{"formula": "interstitial C near the interface of amorphous Al2O3 on amorphous InGaZn4O7", "case": "1.3 Å into the amorphous Al2O3 from interface 2, bonded to 2 O + 1 Zn at charge +2, bonded to 1 Al + 1 In + 2 O at charge 0", "xc": "HISS", "remark": "one site in one model; shallow levels aren't counted; includes a wider rearrangement of the stack; its depth differs with its charge", "stable charge state q at EF = EV (amorphous InGaZn₄O₇) [e]": 2, "equilibrium charge state at EF = EC in a-InGaZn₄O₇ [e]": 0.00}
{"formula": "missing O atom with S added, near the boundary of amorphous HfO₂ on amorphous InGaZn₄O₇", "case": "at a depth of 0.6 Å in amorphous InGaZn₄O₇ from interface 1", "xc": "TASK", "remark": "one site in one model; shallow levels aren't counted; the passivant doesn't stay bonded at the defect; includes a wider rearrangement of the stack; a more oxidized form may be more stable; a charge that is stable in HSE06 wasn't tried in r2SCAN", "stable charge state q at EF = EV (amorphous InGaZn₄O₇) [e]": 6}